1. KNd2CuS4 [Cmcm, orthorhombic]: r²SCAN E_f -1.89 eV/atom
2. CsTlO2 [R-3m, rhombohedral]: r²SCAN E_f -1.05 eV/atom
3. Sr4TaVO8 [Cmmm, orthorhombic]: r2SCAN+U E_f -3.20 eV/atom
4. La3Y5O12 [P1, triclinic]: r²SCAN E_f -3.77 eV/atom
5. Ba6Os2ON6 [R-3, rhombohedral]: r²SCAN E_f -0.99 eV/atom
6. Y5C [R-3m, rhombohedral]: r²SCAN E_f -0.18 eV/atom
7. InCl [Cmcm]: r2SCAN+rVV10 E_f -1.00 eV/atom; vs measured: InCl (P213): formation enthalpy = -44.5 kcal/mol, or -0.965 eV/atom (298 K)
8. YIrO5 [C2/c, monoclinic]: r²SCAN E_f -1.68 eV/atom
9. Nb2Se [C2/m, monoclinic]: r²SCAN E_f -0.62 eV/atom
10. Sr2Cu(SeO3)3 [P-1, triclinic]: r²SCAN E_f -1.64 eV/atom
11. NaSH [P21/m]: r²SCAN E_f -0.81 eV/atom; vs measured: NaSH (R-3m): formation enthalpy = -0.817 eV/atom (298 K)
12. SrMgF4 [Cmcm]: r²SCAN E_f -3.98 eV/atom
13. BaW2TeO9 [P21, monoclinic]: r²SCAN E_f -2.28 eV/atom
14. Ag2TiO3 [C2/c]: r²SCAN E_f -1.73 eV/atom
15. Sr4MoO6 [C2/c, monoclinic]: r2SCAN+U E_f -2.84 eV/atom
16. Y2HfN3 [P-3m1]: r²SCAN E_f -1.97 eV/atom
17. Ba2FeTaO6 [Fm-3m, cubic]: r2SCAN+U E_f -3.00 eV/atom
18. CrTiSbO6 [P42nm, tetragonal]: r2SCAN+U E_f -2.43 eV/atom
19. AgCr4SnSe8 [F-43m, cubic]: r²SCAN E_f -0.70 eV/atom
20. Li3Ba2NbN4 [C2/c, monoclinic]: r²SCAN E_f -0.99 eV/atom
21. MgCd4O5 [I4/m]: r²SCAN E_f -1.55 eV/atom
22. Na4Al3Si3O12Br [P-43n, cubic]: r²SCAN E_f -2.90 eV/atom
23. NaEuCu2F8 [I422]: r²SCAN E_f -2.77 eV/atom
24. CuBO2 [I-42d, tetragonal]: r²SCAN E_f -1.60 eV/atom